Computed values

Task: estimate the LDA result for HgC4N2H4Br2 (C2/m).
Answer: calculated widest gap near the Fermi level 2.231 eV and calculated gap between filled and empty levels 2.231 eV

Q: What does r2SCAN0 give for tellurium on the chlorine site in KO2Cl (Cmcm) (substitution level 1/8)?
A: The calculated widest gap near the Fermi level is 2.921 eV, the calculated gap between filled and empty levels is 2.921 eV, the net spin moment of the cell is 1 μB and the largest spin moment on one atom is 0.419 μB.